DFT results

With DFT (r2SCAN), we obtain for the neutral cadmium vacancy (V_Cd) (site 4 of 6) in Cd3STe2 in P3m1, no. 156 (periodic cell with 48 atoms) an average outward relaxation of the first-neighbor shell around the defect of -0.275 Å and a maximum host-atom displacement of 0.283 Å.

With DFT (r2SCAN), we obtain for the neutral zirconium vacancy (V_Zr) in ordered Hf0.5Zr0.5N in P-6m2, no. 187 (periodic cell with 48 atoms) an average outward relaxation of the first-neighbor shell around the defect of 0.080 Å and a maximum host-atom displacement of 0.081 Å.

Calculations on the neutral selenium vacancy (V_Se) (site 3 of 4) in MgPb2Se3 in P-3m1, no. 164 (periodic cell with 48 atoms) with DFT (r2SCAN) yield an average outward relaxation of the first-neighbor shell around the defect of -0.117 Å and a maximum host-atom displacement of 0.117 Å.

With DFT (r2SCAN), we obtain for the neutral oxygen vacancy (V_O) in CrCdO6I in P312, no. 149 (periodic cell with 27 atoms) (remark: not the ground state) an average outward relaxation of the first-neighbor shell around the defect of 0.005 Å and a maximum host-atom displacement of 0.222 Å.

Calculations on the neutral indium vacancy (V_In) in Sc4InGaN2 in P-6m2, no. 187 (periodic cell with 32 atoms) with DFT (r2SCAN) yield an average outward relaxation of the first-neighbor shell around the defect of 0.006 Å and a maximum host-atom displacement of 0.114 Å.

With DFT (r2SCAN), we obtain for a neutral hafnium antisite on the titanium site (Hf_Ti) (3-fold site) in ordered Hf0.5Ti1.5C in P6_3/mmc, no. 194 (periodic cell with 48 atoms) an average outward relaxation of the first-neighbor shell around the defect of 0.042 Å and a maximum host-atom displacement of 0.057 Å.

With DFT (r2SCAN), we obtain for the neutral nitrogen vacancy (V_N) (site 5 of 8) in InGaAl2N4 in P3m1, no. 156 (periodic cell with 48 atoms) an average outward relaxation of the first-neighbor shell around the defect of 0.018 Å and a maximum host-atom displacement of 0.191 Å.

With DFT (r2SCAN), we obtain for the neutral nitrogen vacancy (V_N) (site 6 of 8) in Y2Sc5InN8 in R3m, no. 160 (periodic cell with 48 atoms) an average outward relaxation of the first-neighbor shell around the defect of 0.063 Å and a maximum host-atom displacement of 0.141 Å.

Calculations on a neutral niobium antisite on the germanium site (Nb_Ge) in Ti3Nb2Ge3 in P6_3/mcm, no. 193 (periodic cell with 32 atoms) with DFT (r2SCAN) yield an average outward relaxation of the first-neighbor shell around the defect of 0.045 Å and a maximum host-atom displacement of 0.247 Å.

Calculations on the neutral gallium vacancy (V_Ga) (site 3 of 3) in In3Ga3As2Sb4 in P3m1, no. 156 (periodic cell with 36 atoms) with DFT (r2SCAN) yield an average outward relaxation of the first-neighbor shell around the defect of -0.259 Å and a maximum host-atom displacement of 0.361 Å.

Calculations on the neutral lanthanum vacancy (V_La) (next to 4 Ag, 8 La and 1 Sr) in SrLa2Ag in P4mm, no. 99 (periodic cell with 32 atoms) with DFT (r2SCAN) yield an average outward relaxation of the first-neighbor shell around the defect of -0.111 Å and a maximum host-atom displacement of 2.669 Å.

With DFT (r2SCAN), we obtain for a neutral Ga-on-Ag antisite in AgZnGaSe3 in Cm (36-atom cell) an average outward relaxation of the first-neighbor shell around the defect of 0.002 Å and a maximum host-atom displacement of 0.333 Å.